Simulation summary

compound & space group & functional & remark & ΔE vs. I4/m order [meV per atom] \\
\hline
Sr2CrTaO6 & P4/mcc & LAK & not the ground state; doubtful: it includes the strain energy of another functional's geometry & 32.75 \\